PBEsol ΔSCF on r²SCAN+rVV10 geometries run on bare Mo(110) slab, surface Mo atom (bonded to H and 10 Mo, and to C and Hf of the adsorbate; 0.1 Å above the adsorbate-free surface's top heavy atom; one of 2 alike) beside reacted HfCp2Cl2 (split into C10H9ClHf (on Mo), H (on Mo) and Cl (on Mo)), adsorbate coverage of 0.89 per nm² (remark: its lab check passed, but had no case like this; other products may be lower) finished: Fermi-referenced Mo 3d5/2 XPS binding energy calibrated to a single measured peak = 227.78 eV, Mo 3d5/2 chemical shift referenced to the substrate's own Mo 3d5/2 line = -0.12 eV